Calculated properties

r²SCAN+D3(BJ) run on monoclinic C₁₈H₈N₄S₂ [No. 12] finished: volumetric mass density = 1.698 g/cm^3, nearest-neighbor distance averaged over all atoms = 1.244 Å, unit cell dimension a = 9.199 Å, unit-cell edge length b = 16.93 Å, c-axis length = 4.327 Å, ∠(a, c) of the conventional cell = 91.64 °
DFT (PBEsol) run on PbSn4S5 [R-3m], +2.4% uniaxial strain along [0001] finished: E(ε) − E(0) = 2.318 meV per atom, uniaxial tensile stress (negative in compression) = 1.333 GPa
SevenNet-0 (machine-learned potential) run on tetragonal AgSr₅ [No. 123] finished: volume per atom = 46.1 Å3/atom
TASK run on VHfNbS6 [R3] finished: mean density of states in a window of roughly ±0.2 eV centred on EF = 0.378 states/eV per atom, electron spin polarization in an energy window around EF = 99.89 %, maximum spin magnetic moment on a single atom = 1.833 μ_B